First-principles data

Formula, Symmetry, Theory, Result
Eu(CO₃)F, #5, r²SCAN, magnetization M 1.00 Bohr magnetons per atom
PdPtAgAu, #160, r²SCAN, 450 nm reflectance 59 %; 550 nm reflectance 66 %; 633 nm reflectance 69 %; 650 nm reflectance 70 %
C₄H₂₀Cl₄CoN₂O₄, #2, r2SCAN+U+rVV10, elastic constant C44 7.1 GPa; elastic constant C55 9.9 GPa; elastic constant C66 5.6 GPa; elastic constant C14 -0.9 GPa; elastic constant C15 8.0 GPa; elastic constant C16 1.1 GPa
ScMg₃Ag₄, #123, r²SCAN, bare plasma frequency ω_pl 5.79 eV; √⟨v_F²⟩ 7.44 ×10⁵ m/s; product of resistivity and mean free path 11.3 ×10⁻¹⁶ Ω m²; lowest plasma frequency ω_p 5.71 eV; largest principal plasma frequency 5.94 eV; resistivity scaling figure of merit ρλ for the best axis 10.3 ×10⁻¹⁶ Ω m²
YPd8Ag2, C2/m, r²SCAN, interband part of Im ε(ω) at a photon energy of 3 eV 12; interband part of Im ε(ω) at a photon energy of 5 eV 5.6
BaP₂TeO₈, #155, r²SCAN, ab-plane hole mass 9.6 m_e; effective mass of holes in the c direction 5.5 m_e
NaPtVO₅, #15, HSE, calculated band gap E_g 0.29 eV
UPuFeRu, #216, r²SCAN, magnetization M 0.66 Bohr magnetons per atom
CsNaGeF6, Pbcm, r2SCAN shifted to the HSE06 gap, "direct absorption edge (α = 1 μm⁻¹) 9.04 eV; calculated absorption threshold measured from the band-gap energy 0.56 eV; direct absorption edge (α = 10 μm⁻¹) 9.52 eV; direct absorption coefficient at 589 nm 0.00 per μm; ideal solar cell efficiency η (thickness L = 0.5 μm, direct absorption) 0.0 %"
MnCr₂NbO₈, #65, r2SCAN+U, CBM effective mass 2.50 m_e
Tl₂ReCl₅F, #107, r2SCAN+rVV10, CBM effective mass 7.10 m_e
Co₃AsO₈, #12, r2SCAN+U, Pugh ratio (K/G) 1.56; longitudinal elastic wave velocity (v_l) 6.81 km s⁻¹; transverse acoustic velocity 4.00 km s⁻¹; Debye velocity 4.44 km s⁻¹; Debye temp. 607 K; amorphous limit of the lattice thermal conductivity 1.7 W/m-K
Sc₆Zn₂CN, #225, r²SCAN, elastic constant C11 168 GPa; elastic constant C12 75.4 GPa; elastic constant C44 79.2 GPa
Ti₂Nb₆Mo, #2, r²SCAN, size of the Mo NMR quadrupolar coupling C_Q 1.69 MHz; highest-frequency Mo NQR line 0.487 MHz
Ag₂Mg₂SeO₆, #12, r²SCAN, electric field gradient V_zz at Ag -17.9 ×10²¹ V/m²; EFG asymmetry parameter η at the Ag site 0.12; electric field gradient V_zz at Mg 1.20 ×10²¹ V/m²; EFG asymmetry parameter η at the Mg site 0.03; size of the Mg NMR quadrupolar coupling C_Q 5.78 MHz; highest-frequency Mg NQR line 1.73 MHz
Ce₃AmO₈, #166, HSE, calculated band gap E_g 1.39 eV
Rb₂CuBr₃Cl, #71, r2SCAN+U+rVV10, average Bader charge of Rb 0.85 e; average Bader charge of Cu 0.85 e; average Bader charge of Br -0.63 e; average Bader charge of Cl -0.67 e
CuAuIn₂S₄, #42, r²SCAN, "copper 3d occupation number per atom 9.7; copper 3d band centre (filled states only, valence band top at zero) -1.39 eV; gold 5d occupation number per atom 9.6; gold 5d band centre (filled states only, valence band top at zero) -3.27 eV; indium 5s occupation number per atom 1.0; indium 5s band centre (filled states only, valence band top at zero) -6.65 eV"
Na₆HgO₄, #186, r²SCAN, average Bader charge of Na 0.84 e; average Bader charge of Hg 0.60 e; average Bader charge of O -1.41 e
RhGeSe₄, #12, r2SCAN+rVV10, bare plasma frequency ω_pl 3.00 eV; √⟨v_F²⟩ 3.99 ×10⁵ m/s; product of resistivity and mean free path 23.9 ×10⁻¹⁶ Ω m²; lowest plasma frequency ω_p 1.87 eV; largest principal plasma frequency 3.59 eV; resistivity scaling figure of merit ρλ for the best axis 16.5 ×10⁻¹⁶ Ω m²
C₁₀H₉N₃O₂S, #2, r2SCAN+rVV10, V/N 9.8 Å3/atom
CaNi₂SiP, #129, r²SCAN, interband part of Im ε(ω) at a photon energy of 0.5 eV 48; interband part of Im ε(ω) at a photon energy of 0.75 eV 32; interband part of Im ε(ω) at a photon energy of 1 eV 24; interband part of Im ε(ω) at a photon energy of 1.25 eV 20; interband part of Im ε(ω) at a photon energy of 1.5 eV 13; interband part of Im ε(ω) at a photon energy of 2 eV 9.6
Li₂Tl₂NpS₄, #12, r²SCAN, nearest-neighbour bond length d(Li–S) 2.41 angstrom; nearest-neighbour bond length d(Np–S) 2.71 angstrom; nearest-neighbour bond length d(Tl–S) 3.27 angstrom
AgBiZrS₄, #74, r²SCAN, "sulfur 3p occupation number per atom 4.7; sulfur 3p band centre (filled states only, valence band top at zero) -2.77 eV"
K₃ErSi₂O₇, #193, r²SCAN, electron effective mass in the ab plane 0.61 m_e; effective mass of electrons along the crystallographic c axis 0.51 m_e
Ca2ZnSi2O7, P-421m, r²SCAN, size of the Zn NMR quadrupolar coupling C_Q 3.94 MHz; highest-frequency Zn NQR line 1.18 MHz; electric field gradient V_zz at Si 3.75 ×10²¹ V/m²; EFG asymmetry parameter η at the Si site 0.88
Na₂YScO₄, #10, r²SCAN, nearest-neighbour bond length d(Sc–O) 2.14 angstrom; nearest-neighbour bond length d(Y–O) 2.25 angstrom; nearest-neighbour bond length d(Na–O) 2.43 angstrom
MgMnPdAu, #216, r²SCAN, nearest-neighbour bond length d(Mg–Au) 2.76 angstrom; nearest-neighbour bond length d(Mg–Pd) 2.76 angstrom; nearest-neighbour bond length d(Mn–Pd) 2.76 angstrom
YPdAgAu, #216, r²SCAN, reflectance trough wavelength 500 nm; reflectivity at the dip 31 %
Ca₆AgIn₂, #164, r²SCAN, formation energy from the elements -0.37 eV per atom
ordered LiIn₀.₅Al₀.₅Te₂, #82, r2SCAN+rVV10, elastic constant C16 -0.5 GPa
C₈H₁₂O₃, #2, HSE, calculated band gap E_g 6.69 eV